Calculated properties

[PBE] HfZr₄O₁₀ (R3̄m, rhombohedral): unit-cell edge length a = 3.613 Å, lattice constant c = 44.25 Å, ρ = 7.007 g/cm³, mean nearest-neighbour (NN) spacing = 2.207 Å
[WC] Ta2WMoP4 (Pmm2) (remark: doubtful: it includes the strain energy of another functional's geometry): formation energy per atom = -0.79 eV per atom
[PET-OMat-S+D3(BJ) (machine-learned potential)] HfZr₂S₅Se (P3m1, trigonal): formation energy per atom = -1.63 eV per atom
[optB88-vdW] ScHgInC2 (P-4m2): mean atomic volume = 18.3 A^3/atom
[r2SCAN] W2SiC (P4/mmm), on the lattice of Ta2SiC: mean density of states in a window of roughly ±0.2 eV centred on E_F = 0.615 states/eV per atom, average v_F = 5.136 10⁵ m/s, Voigt–Reuss–Hill shear modulus = 69.65 GPa, VRH Young's modulus = 186.0 GPa, elastic constant C11 = 266.1 GPa, elastic constant C12 = 188.4 GPa
[r2SCAN] Ga₂AlAs₃ (Imm2, orthorhombic), -1.5% biaxial strain in the (001) plane: unit-cell edge length a = 3.954 Å, length of lattice vector b = 11.85 Å, lattice constant c = 5.741 Å, ρ = 4.830 g/cm³, mean nearest-neighbour (NN) spacing = 2.441 Å, shortest Al nearest-neighbour distance = 2.441 Å
[HSE06@PBE] MgH₄ZnO₄ (P2/m, monoclinic), -1.2% biaxial strain in the (100) plane: computed band gap E_g = 5.15 eV
[MS2] Sr₂TiPbO₆ (Amm2, orthorhombic): average electron effective mass = 0.42 m_0